Relaxed structures from a DFT study of one Sn atom on free-standing monolayer 1H-WS2 with a vacancy of one W and all its six S neighbours

They can include metastable forms and reference structures, such as a clean host or a free molecule. Learned potentials proposed many of the starting structures, and made any amorphous part.

A slab (S48SnW26), relaxed in r2SCAN+rVV10:
75
Lattice="14.2655 8.2362 0 -14.2655 8.2362 0 0 0 17" pbc="T T F"
S -3 1.731 6.948
S 2.998 1.732 6.948
S -4.735 4.54 6.947
S -1.546 4.454 6.946
S 1.544 4.454 6.946
S 4.733 4.54 6.947
S -7.945 4.587 6.943
S 7.944 4.587 6.943
S -9.637 7.348 6.946
S -6.366 7.325 6.947
S -3.162 7.298 6.947
S -0.001 7.299 6.944
S 3.16 7.298 6.947
S 6.364 7.325 6.947
S 9.635 7.348 6.946
S -7.968 10.066 6.947
S -4.741 10.086 6.947
S -1.565 10.103 6.947
S 1.563 10.103 6.947
S 4.739 10.086 6.947
S 7.966 10.067 6.947
S -3.085 12.908 6.946
S 3.083 12.908 6.946
S -0.001 13.01 6.948
Sn -0.001 0.001 8.499
W -1.416 2.648 8.5
W 1.414 2.648 8.5
W -4.688 2.707 8.5
W 4.687 2.707 8.5
W -3.145 5.441 8.5
W -0.001 5.436 8.5
W 3.143 5.441 8.5
W -9.559 5.518 8.5
W -6.342 5.483 8.5
W 6.341 5.483 8.5
W 9.557 5.518 8.5
W -11.266 8.138 8.5
W 11.264 8.138 8.5
W -7.982 8.238 8.5
W -4.756 8.236 8.5
W -1.578 8.239 8.5
W 1.576 8.239 8.5
W 4.754 8.236 8.5
W 7.98 8.238 8.5
W -6.348 10.987 8.5
W -3.141 11.03 8.5
W 3.14 11.03 8.5
W 6.346 10.987 8.5
W -0.001 11.06 8.5
W -1.586 13.923 8.5
W 1.585 13.923 8.5
S -3 1.731 10.052
S 2.998 1.732 10.052
S -4.735 4.54 10.053
S -1.546 4.453 10.054
S 1.544 4.454 10.054
S 4.733 4.54 10.053
S -7.945 4.587 10.057
S 7.944 4.587 10.057
S -9.637 7.348 10.054
S -6.366 7.325 10.053
S -3.162 7.298 10.053
S -0.001 7.299 10.057
S 3.16 7.298 10.053
S 6.364 7.325 10.053
S 9.635 7.348 10.054
S -7.968 10.066 10.053
S -4.741 10.086 10.053
S -1.565 10.103 10.053
S 1.563 10.103 10.053
S 4.739 10.086 10.053
S 7.966 10.066 10.053
S -3.085 12.908 10.054
S 3.083 12.908 10.054
S -0.001 13.01 10.052
